Computed values

tricarbonyl(1,3-cyclohexadiene)ruthenium adsorbed on β-Si3N4(0001) with 6.0 NH2 and 6.0 NH per nm², coverage 0.67 per nm², intact by ωB97M-V//r²SCAN+rVV10 (remark: not checked against measurements) => adsorption energy, defined as E(adsorbate/surface) − E(surface) − E(free adsorbate) -0.67 eV
CpH adsorbed on Si-terminated tetragonal MoSi2(112) by r²SCAN+rVV10//rev-vdW-DF2 (remark: the same calculation in rev-vdW-DF2 missed its lab check) => energy of adsorption (negative = exothermic) -1.97 eV, formation energy referenced to gas-phase CH4 and H2 4.79 eV
RuCp2 adsorbed on bare Cu(111), coverage 1.14 per nm², intact by rev-vdW-DF2 (remark: the same calculation in r2SCAN+rVV10 missed its lab check) => adsorption energy, defined as E(adsorbate/surface) − E(surface) − E(free adsorbate) -0.57 eV
SiCl4(ads) on Rh(211) by rev-vdW-DF2 (remark: this method missed its lab check) => energy of adsorption (negative = exothermic) -0.84 eV, formation energy E_f with respect to gaseous HCl, SiH4 and H2 -4.00 eV
SO2 on a free-standing MoS2 monolayer, molecular adsorbate, areal density 0.72 nm⁻² by ωB97M-V//r²SCAN+rVV10 (remark: not checked against measurements) => adsorption energy, defined as E(adsorbate/surface) − E(surface) − E(free adsorbate) -0.24 eV
SF6 adsorbed on Ir(111), with a quarter layer of O in fcc hollows (2×2), coverage 0.98 per nm², intact by rev-vdW-DF2 (remark: not checked against measurements) => adsorption energy, defined as E(adsorbate/surface) − E(surface) − E(free adsorbate) -0.24 eV
tBuNH2 adsorbed on hydroxylated monoclinic HfO2(-111), with 2.3 terminal OH and 2.3 bridging OH per nm², coverage 0.76 per nm², intact by RPBE-D3//r²SCAN+rVV10 (remark: not checked against measurements) => adsorption energy, defined as E(adsorbate/surface) − E(surface) − E(free adsorbate) -1.40 eV
N2H4(ads) on Mo(110) by optB88-vdW//rev-vdW-DF2 (remark: the same calculation in rev-vdW-DF2 missed its lab check) => energy of adsorption (negative = exothermic) -1.71 eV, formation energy referenced to gas-phase NH3 and H2 0.17 eV
ZrCp(NMe2)3 adsorbed on bare AlN(10-10), molecular adsorbate, areal density 0.59 nm⁻² by r²SCAN+rVV10 (remark: not checked against measurements; partly dissociated, with a bond stretched by over 18%; at best metastable, as a reacted form is lower in r2SCAN+rVV10) => adsorption energy, defined as E(adsorbate/surface) − E(surface) − E(free adsorbate) -4.41 eV
SiHMe3 adsorbed on Si(100)-(2×1), with one NH2 and one H on each dimer, and every NH2 on the same side of the row, molecular adsorbate, areal density 0.85 nm⁻² by rev-vdW-DF2//r²SCAN+rVV10 (remark: not checked against measurements) => adsorption energy, defined as E(adsorbate/surface) − E(surface) − E(free adsorbate) -0.37 eV
GeH4 adsorbed on silanol-terminated α-quartz SiO2(0001), 9.7 geminal Si–OH nm⁻², molecular adsorbate, areal density 0.70 nm⁻² by ωB97M-V//r²SCAN+rVV10 (remark: the same calculation in r2SCAN+rVV10 missed its lab check) => adsorption energy, defined as E(adsorbate/surface) − E(surface) − E(free adsorbate) -0.23 eV
WF6 on Cl-terminated Si0.5Ge0.5(100)-(2×1), with one Cl per dimer atom, molecular adsorbate, areal density 0.82 nm⁻² by r²SCAN+rVV10 (remark: not checked against measurements; one random arrangement of the alloy) => adsorption energy, defined as E(adsorbate/surface) − E(surface) − E(free adsorbate) -0.28 eV